DFT results

Ge2Si3 (space group Imma, #74), neutral Va_Ge (next to 2 Ge and 2 Si), 50-site supercell; r²SCAN-L; calculated electronic gap between occupied and empty levels 0.000 eV
Y8As4P3S (space group R-3m), C substituting for P, 1 in 6; r²SCAN+SOC; D(E) averaged from about 0.4 eV below to about 0.4 eV above E_F 0.117 states/eV per atom
Ca4Mg5Sc (space group P4/mmm); PBEsol; lowest optical-branch frequency at the BZ center (negative for an imaginary mode) 62.35 cm⁻¹
ZrTaNb2 (space group P4/mmm); PBEsol; ΔH_f 0.06 eV per atom
MgB2S4 (space group I4/m, #87); PBEsol+D3(BJ); calculated minimum direct band gap 2.251 eV
BaOsCoO6 (space group P312, #149); r²SCAN+rVV10; net spin moment 0.11 Bohr magnetons per atom
GaAl3As2Sb2 (space group P-4m2, #115), neutral Sb_Ga, 32-site supercell; r²SCAN+D3(BJ)-ATM; M_tot per cell 0.000 μ_B; maximum spin magnetic moment on a single atom 0.000 μ_B
SrAsO3 (space group C2/m, #12); HSE06 (remark: doubtful); effective mass of electrons 0.27 m0
titanium trialuminide (space group C2/m, #12), Nb_Ti, 1-in-9 replacement; MS-B86bl (remark: doubtful: it includes the strain energy of another functional's geometry); substitution energy 0.17 eV
TiPd4Al3 (space group R-3m, #166), (11-20) facet, thickness t = 6.5 Å; HSE12; calculated energy band gap 0.00 eV
Zr4VN4 (space group I4/m, #87); r2SCAN; volume per atom 12.6 Å³ per atom
Ba4As2O (space group I4mm, #107), (100) facet, thickness t = 10.1 Å; vdW-DF-cx; IP 1.40 eV
Co3Ni2Ag (space group P-6m2, #187), (11-20) facet, thickness t = 3.8 Å; PBEsol; average nearest-neighbor distance ⟨d_NN⟩ 2.349 Å; distance between the top and bottom atomic planes of the slab 3.030 Å; minimum nearest-neighbour distance 2.220 Å
VCo3Ni3 (space group P63/m); LDA; net spin moment 0.73 Bohr magnetons per atom
Ba2Cu2HfS5 (space group C2/m); r2SCAN; volume per atom 22.2 Å³ per atom
NiCd3 (space group Pm-3m), (111) surface, 7.1 Å film; PBEsol; E_vac − E_F 4.48 eV
Ti4NiBi2 (space group I4/mcm, #140), (101) facet, thickness t = 10.8 Å; r2SCAN; surface energy γ 1.39 J/m²
Ta2W3Mo2, (10-11) slab, thickness: approx. 11 Å, indexing: ordered cell; vdW-DF3-opt1; E_vac − E_F 4.10 eV
Fe5B2Si (space group I4/mcm, #140), Ni_Fe (3-fold site), 1-in-20 replacement; HSE06 (remark: doubtful: it includes the strain energy of another functional's geometry); substitution energy 0.07 eV
Zr3Rh2NiGa3 (space group P-62m); PBEsol; lowest optical-branch frequency at the BZ center (negative for an imaginary mode) 113.2 cm⁻¹
Zr5Zn4Ga (space group P4/mmm, #123); PET-MAD-S 1.6 (machine-learned potential) (remark: without LO-TO splitting); ω_max(Γ) 208 cm⁻¹
CaYAuSeTe2 (space group Cmcm), Hg substituting for Au, 1 in 6; TM (remark: doubtful: it includes the strain energy of another functional's geometry); substitution energy 0.90 eV
La2Cl5At (space group Pm, #6), neutral Va_La (next to 1 At and 8 Cl), 32-site supercell; HSE06 (remark: doubtful); M_tot per cell 3 μ_B
CsAlSe2 (space group C2/c, #15), (001) facet, thickness t = 16.6 Å; HSEsol; electron affinity (EA) 2.30 eV
Pt5Ni3Si8 (space group Pm, #6), neutral Va_Si (site 7 of 8), relative to the pure elements, supercell of 32 atoms; vdW-DF3-opt2 (remark: doubtful: it includes the strain energy of another functional's geometry); energy of formation 1.31 eV
Cs2I3Br (space group Cm, #8); CAM-B3LYP; VRH shear modulus G 1.81 GPa; Hill Young's modulus E_H 4.92 GPa; ω_max(Γ) of the simulation cell 183.9 cm⁻¹; polycrystalline Poisson's ratio ν (Hill average) 0.358; longitudinal sound velocity v_l (polycrystalline) 1.552 km s⁻¹; polycrystalline transverse sound velocity 0.730 km s⁻¹
HfAuCuZn (space group F-43m), (110) surface, 4.5 Å film; MVS; E_vac − E_F 4.32 eV
YAuCuIn, (110) slab, around 10 angstroms thick, outermost gold swapped out for platinum; HSE06 (remark: doubtful); D(E) averaged from about 0.2 eV below to about 0.2 eV above E_F 0.481 states/eV per atom
La3Rh2C2N3 (space group I4/mmm, #139); r2SCAN; lattice parameter a 3.788 Å; cell length c 20.30 Å
Li3Ca3Zn5Sn (space group Imm2, #44); AM05; D(E) averaged from about 0.4 eV below to about 0.4 eV above E_F 0.476 states/eV per atom
ZrTiV2Si8 (space group P1, #1), neutral N_i, 36-site supercell; mBEEF; D(E) averaged from about 0.4 eV below to about 0.4 eV above E_F 0.409 states/eV per atom
Sc4SnGeN (space group Cmcm, #63); HSE03; calculated energy band gap 0.00 eV